Computed values

At the LDA level, Yb-doped wurtzite GaN with Yb on 25% of cation sites (fully relaxed Ga36Yb12N48 supercell, one special quasi-random structure) (remark: not checked against measurements) shows a basal-plane static dielectric constant at fixed strain of 10.63 and a c-axis static dielectric constant, strain-clamped of 12.85.
According to PBEsol, w-ZnO with 8.33% Se on the anion sublattice (variable-cell relaxation to zero stress, Zn48O44Se4 supercell) (remark: not checked against measurements) has a basal-plane static dielectric constant at fixed strain of 10.64 and a c-axis static dielectric constant, strain-clamped of 12.00.
According to HSE06, Ga-doped wurtzite Al0.67Sc0.33N with Ga on 8.33% of cation sites (fully relaxed Al28Sc16Ga4N48 supercell, one special quasi-random structure) has a basal-plane static dielectric constant at fixed strain of 9.37 and a c-axis static dielectric constant, strain-clamped of 12.86.
According to r²SCAN+rVV10, wurtzite GaN with Be on 12.5% of the cation sites and Si on 12.5% of the cation sites (stress-free, one quasi-random Ga36Be6Si6N48 cell) (remark: not checked against measurements) has a basal-plane static dielectric constant at fixed strain of 9.77 and a c-axis static dielectric constant, strain-clamped of 11.08.